[HSE06] monoclinic HfO4Zr in Pc, No. 7, Ge-on-Hf substitution, polar orthorhombic phase, Hf and Zr in alternate (001) planes, charge +1, spin 1/2, about C1 symmetry, nucleus: Zr with 7 O at 2.01 to 2.39 Å, 2.39 Å from the atom with the most spin (remark: the isotropic part lacks core polarization): b(⁹¹Zr) (axial hf coupling, A∥ = a + 2b) = -0.42 MHz
[PBEsol on HSE06 geometries] monoclinic O2Zr, Cl-on-O substitution, charge +2, spin 1/2, on the O site with 3 Zr at a mean 2.09 Å, about C1 symmetry, nucleus: Zr with 6 O at 2.02 to 2.33 Å and 1 Cl at 2.45 Å, 2.33 Å from the atom with the most spin (remark: this charge is never the stable one; the isotropic part lacks core polarization): b(⁹¹Zr) (axial hf coupling, A∥ = a + 2b) = -1.20 MHz